[DFT (PBEsol)] RbCsI2O6 (Pm): mean distance from the Cs site to its 12 nearest neighbours = 3.250 Å